Simulation summary

[DFT-LDA] w-BN (P63mc), -0.5% biaxial strain in the (11-20) plane: calculated band-gap energy = 4.93 eV; vs measured: unstrained BN (phase not stated): band gap 6.4 eV (300 K, indirect)
[GFN1-xTB (tight binding)] TiMo3S2Se6 (P3m1) (remark: doubtful: it relaxed to a cell whose proportions differ from the given one's by over 8%): calculated band-gap energy = 0.16 eV
[DD-r²SCANH] β-Si3N4, +2% uniaxial strain along [0001]: calculated band-gap energy = 6.49 eV; vs measured: unstrained Si3N4 (amorphous): band gap 5.0 eV (stoichiometric)
[HSE06 hybrid DFT] Sc3ZnC (P6_3/m): calculated band-gap energy = 0.00 eV